| compound | system | functional | remark | harmonic free energy of adsorption at 10 Pa (200 °C) [eV] | harmonic free energy of adsorption at 10 Pa (300 °C) [eV] | harmonic free energy of adsorption at 10 Pa (400 °C) [eV] |
|---|---|---|---|---|---|---|
| cyclic surface species cyclo[C(CHCH₃)CHCHCHCH] on the mixed aluminum/nickel-terminated NiAl(110) face | - | r²SCAN+rVV10//rev-vdW-DF2 | the same calculation in rev-vdW-DF2 missed its lab check on binding energies | -0.21 | 0.09 | 0.38 |
| Co(0001) with adsorbed H₂ | - | r²SCAN+rVV10//rev-vdW-DF2 | the same calculation in rev-vdW-DF2 missed its lab check on binding energies | 0.59 | 0.78 | 0.97 |
| Al[N(CH₃)₂]2F adsorbate on the Al-terminated Al₃Ta(110) slab | - | r²SCAN+rVV10//rev-vdW-DF2 | the same calculation in rev-vdW-DF2 missed its lab check on binding energies | -1.79 | -1.47 | -1.15 |
| Si2Cl6 adsorbed on Si-terminated CoSi2(111) | - | r²SCAN+rVV10//rev-vdW-DF2 | the same calculation in rev-vdW-DF2 missed its lab check on binding energies | 0.81 | 1.07 | 1.32 |
| SiF₂ adspecies on the Si termination of NiSi₂(111) | - | rev-vdW-DF2 | this method missed its lab check on binding energies | -0.14 | 0.11 | 0.36 |
| Mo(111) with adsorbed CH₂NH | - | optB88-vdW//rev-vdW-DF2 | the same calculation in rev-vdW-DF2 missed its lab check on binding energies | -1.04 | -0.78 | -0.52 |
| AlH₂F adsorbed on the Al-terminated (110) surface of γ-TiAl | - | r²SCAN+rVV10//rev-vdW-DF2 | the same calculation in rev-vdW-DF2 missed its lab check on binding energies; a bond is so stretched that an adsorbate may be little more than its pieces; the slab's lower magnetic state isn't used | -1.00 | -0.74 | -0.49 |
| adsorbed TiBr₄ on Si–Ti-terminated C54-TiSi₂(131) (lattice constants ordered a < b < c) | - | rev-vdW-DF2 | this method missed its lab check on binding energies; some starts fell apart, so it may be short-lived | -2.19 | -1.92 | -1.65 |
| atomic Cl adsorbed on Si-terminated ZrSi2(021) (axes c < a < b) | - | rev-vdW-DF2 | this method missed its lab check on binding energies | -2.94 | -2.73 | -2.52 |
| CO adsorbed on Rh(111) | - | RPBE//rev-vdW-DF2 | the same calculation in rev-vdW-DF2 missed its lab check on binding energies | -0.41 | -0.17 | 0.07 |
| Ru(0001) with adsorbed HF | - | optB88-vdW//rev-vdW-DF2 | the same calculation in rev-vdW-DF2 missed its lab check on binding energies | 0.70 | 0.89 | 1.08 |
| NO adsorbed on Pt(111) | - | RPBE//rev-vdW-DF2 | the same calculation in rev-vdW-DF2 missed its lab check on binding energies | -0.12 | 0.13 | 0.38 |
| MoF₃ on the Mo/Si-terminated (110) surface of tetragonal MoSi₂ | - | rev-vdW-DF2 | this method missed its lab check on binding energies | -2.62 | -2.34 | -2.07 |
| AlHBr2 adsorbed on W(110) | - | optB88-vdW//rev-vdW-DF2 | the same calculation in rev-vdW-DF2 missed its lab check on binding energies; some starts fell apart, so it may be short-lived | -1.58 | -1.31 | -1.05 |
| AlH2Cp adsorbed on Al-terminated Al3Ti(110) | - | optB88-vdW//rev-vdW-DF2 | the same calculation in rev-vdW-DF2 missed its lab check on binding energies | -0.80 | -0.51 | -0.24 |
| C2H2 adsorbed on Al/Sc-terminated Al3Sc(111) | - | optB88-vdW//rev-vdW-DF2 | the same calculation in rev-vdW-DF2 missed its lab check on binding energies | -1.12 | -0.87 | -0.61 |
| MoH2Cp2 adsorbed on Si-terminated Mo3Si(110) | - | optB88-vdW//rev-vdW-DF2 | the same calculation in rev-vdW-DF2 missed its lab check on binding energies | -0.13 | 0.15 | 0.43 |
| atomic I adsorbed on Al-terminated θ-CuAl2(001) | - | rev-vdW-DF2 | this method missed its lab check on binding energies | -1.87 | -1.66 | -1.46 |
| cyclo[CH2CH2CH2CHCH] adsorbed on Ni/Si-terminated NiSi(010) (axes b < a < c) | - | r²SCAN+rVV10//rev-vdW-DF2 | the same calculation in rev-vdW-DF2 missed its lab check on binding energies | -0.92 | -0.63 | -0.35 |
| Ir(111) with adsorbed SiHCl₃ | - | r²SCAN+rVV10//rev-vdW-DF2 | the same calculation in rev-vdW-DF2 missed its lab check on binding energies; some starts fell apart, so it may be short-lived | 0.55 | 0.78 | 1.01 |
| Al(N(CH₃)₂)2(acetylacetonate) adsorbed on IrAl(110) with mixed Al–Ir termination | acac: acetylacetonate | optB88-vdW//rev-vdW-DF2 | the same calculation in rev-vdW-DF2 missed its lab check on binding energies | -0.78 | -0.39 | -0.01 |
| PtF2 adsorbed on Si-terminated PtSi(011) (axes b < a < c) | - | RPBE//rev-vdW-DF2 | the same calculation in rev-vdW-DF2 missed its lab check on binding energies; some starts fell apart, so it may be short-lived | -1.53 | -1.30 | -1.06 |
| HCl adspecies on the Si termination of NbSi₂(101̄2) | - | optB88-vdW//rev-vdW-DF2 | the same calculation in rev-vdW-DF2 missed its lab check on binding energies | 0.68 | 0.87 | 1.06 |
| Rh(Me-amd)(CO)2 adsorbed on Si-terminated MnP-type RhSi(011) (axes b < a < c) | Me-amd: N,N'-dimethylacetamidinate | r²SCAN+rVV10//rev-vdW-DF2 | the same calculation in rev-vdW-DF2 missed its lab check on binding energies; some starts fell apart, so it may be short-lived | -2.40 | -2.08 | -1.76 |
| SiI3N(C(CH3)(NCH(CH3)2))(CH(CH3)2) adsorbed on Ni-terminated δ-Ni2Si(100) (axes b < a < c) | - | r²SCAN+rVV10//rev-vdW-DF2 | the same calculation in rev-vdW-DF2 missed its lab check on binding energies; a lower, chelated state may have been missed | -0.62 | -0.29 | 0.04 |
| SiHCl3 adsorbed on Co/Si-terminated CoSi(100) | - | rev-vdW-DF2 | this method missed its lab check on binding energies; a pose with a barely broken bond is lower; some starts fell apart, so it may be short-lived | 0.07 | 0.32 | 0.57 |
| Cu(Me-amd) adsorbed on Cu(111) | Me-amd: N,N'-dimethylacetamidinate | RPBE//rev-vdW-DF2 | the same calculation in rev-vdW-DF2 missed its lab check on binding energies | 0.11 | 0.43 | 0.74 |
| NH₃ on N-terminated ε-TaN(101̄1) | - | RPBE//rev-vdW-DF2 | the same calculation in rev-vdW-DF2 missed its lab check on binding energies | -0.06 | 0.17 | 0.39 |
| HN(CH3)2 adsorbed on Si-terminated HfSi(210) (axes b < c < a) | - | r²SCAN+rVV10//rev-vdW-DF2 | the same calculation in rev-vdW-DF2 missed its lab check on binding energies | -0.36 | -0.11 | 0.13 |
| Ni(111) with adsorbed CH₃ | - | optB88-vdW//rev-vdW-DF2 | the same calculation in rev-vdW-DF2 missed its lab check on binding energies | -0.85 | -0.61 | -0.36 |
| AlH₃ adsorbate on the Al/Rh-terminated RhAl(110) facet | - | r²SCAN+rVV10//rev-vdW-DF2 | the same calculation in rev-vdW-DF2 missed its lab check on binding energies | -2.58 | -2.36 | -2.13 |